compound & symmetry & case & experiment & theory & remark & E_vac − E_VBM [eV] \\
\hline
ordered As2Se1.5S1.5 & - & two-dimensional (2D) nanosheet & - & PBE & doubtful & 5.6 \\
N5Sb3(001) surface & Cmcm & 15.6 Å thick & - & PBE & - & 5.6 \\
stishovite (O2Si) & P42/mnm & (110) face, 8.9 Å thick & O2Si (amorphous): ionisation energy = 9.4 eV & PBE & - & 7.6 \\
ordered ZnS0.4Se0.4Te0.2(010) surface & Imm2 & 8.0 Å thick & - & PBEsol & - & 5.2 \\